At the ωB97M-V//ωB97X-D3(BJ) level, gaseous TeH(iPr) (name: hydrido(isopropyl)tellurium) shows a Te-centred 5p character of the orbital holding the additional electron in the fragmented anion of 96 % and a r.m.s. radius of the captured electron's orbital in the anion after dissociation of 1.8 Å. At the ωB97M-V//ωB97X-D3(BJ) level, gaseous Te(tBu)2 (name: bis(tert-butyl)tellurium) shows a Te-centred 5p character of the orbital holding the additional electron in the fragmented anion of 95 % and a r.m.s. radius of the captured electron's orbital in the anion after dissociation of 1.9 Å.